DFT results

Crystal; Space group; Method; Shear modulus [GPa]; Young's modulus [GPa]; Poisson ratio; Density [g/cm³]; Hydrostatic bulk modulus [GPa]; Universal anisotropy index
Hf2RhAu3; #99; r²SCAN; 45.8; 127; 0.38; 16.4; 179; 9.8
beryllium phosphorus nitride; #148; r²SCAN; 149; 370; 0.24; 3.25; 238; 0.26